{"compound": "(311)-oriented L12 Ni3Mn surface", "system": "6.3 Å slab", "method": "HSE06", "work function [eV]": 4.12}
{"compound": "(001)-oriented tetragonal AuNi surface", "space_group": "P4/nmm, tetragonal", "system": "13.9 Å slab", "method": "HSE06", "work function [eV]": 4.81}